Calculated properties

F6 Li2 Sn1 (space group P-31m, no. 162) (+0.5% uniaxial strain along [11-20]) was studied in PW91, where its strain-induced change in total energy equals 0.082 meV/atom and its stress along the uniaxial loading direction (positive for tension) equals 0.436 GPa.

Within SCAN, Ge1 Pb3 (space group P-4m2, no. 115) is found to have an electronic density of states near the Fermi level (within about 0.2 eV) of 0.284 states/eV per atom.